According to HSE06, La2AlGa (C2) has a volume of 29.1 Å³ per atom.

According to HSE06, Sn4NiIr (R-3m, rhombohedral) has a volume of 20.6 Å³ per atom.

At the GGA-PBEsol level, Ga2Cu2Se3S (C2, monoclinic) shows a volume of 20.6 Å³ per atom.

At the r²SCAN level, BiZn2Ca2Sr2As3 (Cm, monoclinic) shows a volume of 26.6 Å³ per atom.

At the GGA-PBEsol level, ScSrAs (P4/nmm, tetragonal) shows a volume of 27.9 Å³ per atom.

At the PET-OMAD-S (machine-learned potential) level, Cs3RbNa2As2 (P3m1) shows a volume of 37.7 Å³ per atom.

At the LDA level, PbSnNb10 (C2/m, monoclinic) shows a volume of 17.9 Å³ per atom.

At the OFR2 level, Cu3Ta (Pm-3m, cubic) shows a volume of 13.3 Å³ per atom.